Computed values

According to r2SCAN+rVV10, the etch step (*O)SiF3 + HF(g) + NH3(g) → *OH + NH3(g) + SiF4(g) (HF breaking the last Si-O back bond, with NH3 as the proton's relay; once the site has reacted with 2 HF) on SiO2(101) (α-cristobalite) with a surface hydroxyl density of 4.9 nm⁻² in the form of single silanols (lateral cell area of 1.63 nm²) (remark: this method missed its lab check on barriers; a higher saddle may lie on the way; a lower path may exist) has a ΔE‡ relative to the adsorbed state of 0.96 eV, a TS energy relative to separated reactants of -0.99 eV, an activation energy of the reverse reaction, measured from an intermediate of 0.52 eV and an overall activation barrier including product desorption (maximum energy increase from any state to a subsequent one) of 1.79 eV.